Calculated properties

Within detailed balance with unit sticking on rev-vdW-DF2, SiBr3CH3 adsorbed on Mo(110) (remark: this method missed its lab check on binding energies) is found to have a log10 of the desorption rate constant in s⁻¹ at 200 °C of 6.2, a log10 of the desorption rate constant in s⁻¹ at 300 °C of 7.9 and a log10 of the desorption rate constant in s⁻¹ at 400 °C of 9.1.
adsorbed cyclo-C(CHCH2)CHCHCHCHCH on the (0001) surface of ruthenium was studied in detailed balance with unit sticking on RPBE//rev-vdW-DF2 (remark: the same calculation in rev-vdW-DF2 missed its lab check on binding energies), where its log10 of the desorption rate constant in s⁻¹ at 200 °C equals 5.3, its log10 of the desorption rate constant in s⁻¹ at 300 °C equals 7.8 and its log10 of the desorption rate constant in s⁻¹ at 400 °C equals 9.5.